crystal, system, method, remark, isotropic part of the nitrogen-14 hyperfine tensor [MHz], ¹⁴N dipolar HFCC A_dip (A∥ = A_iso + 2A_dip) [MHz]
beta-Si₃N₄, "interstitial N (Nᵢ), charge 0, spin 1/2, about Cs symmetry, nucleus: N with 3 Si at 1.71 to 1.74 Å, 2.73 Å from the atom with the most spin, mean of 2 alike", r²SCAN on HSE06 geometries, in a test radical the isotropic part was over 25% off the all-electron value, 5.69, 0.82